First-principles data

Ru(CH2CHCHCH2) adsorbed on Ru(0001) precovered with 11.8 O per nm², 1.02 nm² cell by rev-vdW-DF2 -> minimum Ru-Ru bond length between adsorbate and surface 2.50 Å, longest intra-adsorbate Ru-C bond length 2.19 Å, longest C-C bond length in the adsorbate 1.43 Å